{"compound": "MnPt2Ni9", "space_group": "P-3m1", "method": "DFT (PBEsol)", "mean density of states in a window of roughly ±0.4 eV centred on EF [states/eV per atom]": 1.329, "spin polarisation of the electronic states near the Fermi level [%]": -35.74, "GH [GPa]": 99.87, "Young's modulus (Voigt–Reuss–Hill average) [GPa]": 260.4, "c11 [GPa]": 388.8, "c12 [GPa]": 156.9}
{"compound": "tetragonal TiNi₅Cu₂", "space_group": "I4/mmm, No. 139", "method": "r2SCAN+rVV10", "mean density of states in a window of roughly ±0.2 eV centred on EF [states/eV per atom]": 0.678}
{"compound": "monoclinic ordered CdSiSb₀.₅As₁.₅", "space_group": "C2, No. 5", "method": "HSE12", "remark": "doubtful: it includes the strain energy of another functional's geometry", "energy of mixing ΔE_mix (reference states: CdSiAs₂ and CdSiSb₂, both in space group I-42d) [meV per atom]": 16.37}
{"compound": "tetragonal Au₂Zn₂In (100)", "space_group": "P4/mbm, No. 127", "system": "7.8 Å thick film", "method": "rev-vdW-DF2", "work function Φ [eV]": 4.70}
{"compound": "tetragonal MgIrSn", "space_group": "P4/nmm, No. 129", "method": "HSE06 hybrid DFT", "compression modulus [GPa]": 98}
{"compound": "tetragonal HfNb₅Mn₄Ru₂", "space_group": "I4mm, No. 107", "system": "large pair separation", "method": "WC", "mean density of states in a window of roughly ±0.4 eV centred on EF [states/eV per atom]": 0.653}
{"compound": "rhombohedral La₆IrCo", "space_group": "R-3, No. 148", "method": "HISS", "mean density of states in a window of roughly ±0.2 eV centred on EF [states/eV per atom]": 0.761}
{"compound": "Hf4CrN5", "space_group": "R-3m", "system": "neutral Cr vacancy, 40-atom cell", "method": "r2SCAN meta-GGA", "remark": "doubtful", "total magnetic moment per cell [Bohr magnetons]": 7.043}